Computed values

TeSe5 (P1) by RPBE+D3 (remark: doubtful: it includes the strain energy of another functional's geometry) => energy relative to the C2 order with 33% unlike pairs -5.941 meV/atom